Calculated properties

Task: estimate the HSE06+D3(BJ) result for a sheet of Nb2AgF12 (space group P-1) (2 layers).
Answer: computed band gap 0.0 eV

Q: What does HSE06 give for orthorhombic Ti2VPt (space group Ama2)?
A: The longitudinal sound speed in the polycrystalline material is 5.795 km s⁻¹, the polycrystalline shear wave velocity is 3.106 km s⁻¹ and the θ_D from elastic constants is 419.4 K.

Q: What does MS1 give for the Pd_Ta (q = 0) defect in tetragonal TaPd5Al (space group P4/mmm) (cell size N_atoms = 28)?
A: The DOS near E_F (about ±0.4 eV) is 0.331 states/eV per atom.

Q: What does HSE06 give for the Sb_Ge defect in hexagonal GeSi2 (space group P63/mmc) (1 out of 12) (remark: doubtful: it includes the strain energy of another functional's geometry)?
A: The substitutional energy is 1.2 eV.

Task: estimate the PBEsol result for a (10-10)-oriented hexagonal Mg3La3PdAu2 surface (space group P-62m) (13.4-Å-thick slab).
Answer: workfunction 2.9 eV

Task: estimate the HISS result for a neutral vanadium-on-Ti antisite in rhombohedral TiV7 (space group R-3m) (cell size N_atoms = 32).
Answer: DOS near E_F (about ±0.4 eV) 1.198 states/eV per atom

Task: estimate the r2SCAN result for the Bi_Si defect (9-fold site) in orthorhombic Ta5Si3 (pentatantalum trisilicide) (space group Fmmm) (1 out of 12).
Answer: DOS near E_F (about ±0.4 eV) 0.386 states/eV per atom

Q: What does HSE06 give for Pd substituting for Cu in stannite Cu2HgSiTe4 (space group I-42m) (1 in 8)?
A: The computed max. energy gap near E_F is 0.516 eV and the computed gap between the highest occupied and lowest unoccupied levels is 0.000 eV.

Q: What does r2SCAN give for the (11-20) surface of CsTlTe (space group P3m1) (7.5 Å film)?
A: The surface formation energy is 0.2 J/m^2.

Q: What does HSE06 give for the Re_Al defect (site 3 of 3) in orthorhombic Al4CO4 (aluminium tetraoxycarbide) (space group Cmc21) (1 out of 16)?
A: The computed max. energy gap near E_F is 1.734 eV, the computed gap between the highest occupied and lowest unoccupied levels is 1.734 eV and the cell spin magnetic moment is 2 Bohr magnetons.

Task: estimate the r2SCAN result for a (010)-oriented orthorhombic ordered Sn0.4Ge0.6Se0.2Te0.8 surface (space group Imm2) (12.0-Å-thick slab).
Answer: electron affinity 3.7 eV

Task: estimate the HSEsol result for the Hg_Al defect (next to 1 Al and 4 Au) in tetragonal Ba2Au2Al6Si3 (space group I4mm) (1 out of 12).
Answer: DOS near E_F (about ±0.4 eV) 0.277 states/eV per atom

Task: estimate the HSE03 result for the V_La (q = 0) defect in tetragonal LaPd6Bi (space group P4/mmm) (cell size N_atoms = 32).
Answer: DOS near E_F (about ±0.4 eV) 0.311 states/eV per atom

Task: estimate the HSE06 result for the Nb_Cr (q = 0) defect in rhombohedral Nb2Cr3Al (space group R-3m) (24-atom cell, μ_i = μ_i(pure element)) (remark: doubtful: it includes the strain energy of another functional's geometry).
Answer: formation enthalpy -0.5 eV

Q: What does r2SCAN+SOC give for a (10-10)-oriented trigonal Hf2Zr3N4 surface (space group P-3m1) (11.1-Å-thick slab)?
A: The DOS near E_F (about ±0.2 eV) is 0.512 states/eV per atom.

Task: estimate the r2SCAN result for FeCo2B (space group Pna21).
Answer: formation energy from the elements -0.1 eV atom⁻¹